DFT results

HSEsol predicts that AgCs2As (space group Cmcm, No. 63) has a calculated widest gap near the Fermi level of 1.549 eV and a calculated gap between filled and empty levels of 1.549 eV.
PBE0 predicts that Mo2Zn3O9 (space group P21/m, No. 11) has a calculated widest gap near the Fermi level of 5.557 eV and a calculated gap between filled and empty levels of 5.557 eV.